According to PET-OMAD-S (machine-learned potential), Pd10Au2In3Bi (space group Pmmm, No. 47) has a formation energy of -0.40 eV per atom.

According to HSE06, Ti3FeRh2 (space group P4/mmm, No. 123) has a density of states within about 0.2 eV of the Fermi level of 0.515 states/eV per atom.

At the PET-OMAD-S (machine-learned potential) level, an ultrathin sheet of TaSn2S6 (space group C2/m, No. 12) (1 layer) (remark: doubtful: it includes the strain energy of another functional's geometry) shows a formation energy of -0.60 eV per atom.

According to r2SCAN, Zr3PtCu2Al3 (space group P31m) has a density of states within about 0.4 eV of the Fermi level of 0.490 states/eV per atom.

At the r2SCAN level, CaSn2Te3(11-20) surface (space group P-3m1, No. 164) (6.7 Å film) shows a surface energy of 0.51 J/m².

According to PBEsol, a neutral Sc-on-Rh antisite (4-fold site) in Sc2Rh5CuB2 (space group P4/mbm) (40-atom cell, from the pure elements) has a formation energy of 1.70 eV.

At the PBEsol level, Sc8SnSiGe2S4 (space group C2/m, No. 12) shows a density of 4.243 g/cm³, a mean distance to the nearest neighbour of 2.628 Å, a lattice constant a of 12.89 Å, a lattice constant b of 7.437 Å, a lattice constant c of 7.683 Å and a β of the conventional cell of 124.0 °.

According to r2SCAN+rVV10, NbSn2(100) surface (space group I4/mcm, No. 140) (10.3 Å film) (remark: doubtful: it includes the strain energy of another functional's geometry) has a surface energy of 1.84 J/m².

At the PBEsol level, a silver substitutional on cobalt (Ag(Co)) in L12 VCo3 (1 in 24) shows a substitution energy of 1.98 eV.

At the HSE06 level, PbSnSTe(010) surface (space group P21/m, No. 11) (10.8 Å film) shows a mean distance to the nearest neighbour of 2.738 Å, a distance between the film's outermost nuclei of 8.923 Å and a shortest distance between two atoms of 2.447 Å.

At the SG4 level, a (010) film of Nb3Ru (about 9 Å thick ({110} on the underlying cubic axes), with Ta for the outermost Nb) shows a density of states within about 0.2 eV of the Fermi level of 0.817 states/eV per atom.

At the HISS level, an antimony substitutional on indium (Sb(In)) (site 1 of 2) in bixbyite diindium trioxide (1 in 16) shows a calculated widest gap near the Fermi level of 2.219 eV and a calculated gap between filled and empty levels of 1.610 eV. In the lab, undoped In2O3 (cubic, Ia-3) shows a band gap of 2.8 eV.

At the r2SCAN level, Ga2S2Se (space group I41md, No. 109) shows a lattice constant a of 6.905 Å and a lattice constant c of 10.48 Å.

At the HISS+SOC level, AuSnInSe3(110) surface (space group Cmcm, No. 63) (11.5 Å film) shows a calculated band gap of 1.15 eV.

According to PBEsol, a neutral tin vacancy (V(Sn)) in anatase-type tin(IV) oxide (30-atom cell, Sn-rich) has a formation energy of 12.29 eV.

At the HSE06 level, Ge2SnCl8 (space group C2/m, No. 12) shows a calculated band gap of 2.73 eV.

According to vdW-DF3-opt1, Heusler ScPt2In(110) surface (11.5 Å film) (remark: doubtful: it includes the strain energy of another functional's geometry) has a surface energy of 1.31 J/m².

According to vdW-DF3-opt2, Y3IrAg2(10-10) surface (space group P-3m1, No. 164) (8.6 Å film) (remark: doubtful: it includes the strain energy of another functional's geometry) has a surface energy of 1.26 J/m².

At the r2SCAN level, a neutral arsenic vacancy (V(As)) in BaNbAs (space group P4/nmm, No. 129) (48-atom cell, from the pure elements) shows a formation energy of 4.74 eV.

According to r2SCAN+SOC, rock salt indium(II) selenide has a volume of 25.2 Å³ per atom.

According to r2SCAN, neutral interstitial antimony (Sb(i)) in LaMnSbO6 (space group P312, No. 149) (27-atom cell) has a net spin moment of the cell of 14 μB and a largest spin moment on one atom of 4.212 μB.

According to HSE06, Au substituting for Cu in MgCu2In (space group P63/mmc) (1 in 12) has a substitution energy of -0.66 eV.

According to r2SCAN, La2PdAs(001) surface (space group Cmcm, No. 63) (6.5 Å film) has a work function of 2.92 eV.

At the rev-vdW-DF2 level, the (10-10) surface plane of kotulskite (palladium monotelluride) (10.8 Å film) shows a density of states within about 0.2 eV of the Fermi level of 0.514 states/eV per atom.